* monoclinic ZrO2 in #14, Ca_Zr-Ta_Zr associate, charge 0, spin 1/2, about C1 symmetry, nucleus: Zr with 7 O at 2.07 to 2.22 Å, 2.22 Å from the atom with the most spin: r2SCAN on HSE06 geometries (remark: this charge is never the stable one) C_Q(⁹¹Zr) -29.5 MHz, spin density integrated over the atom's Voronoi cell -0.014 electrons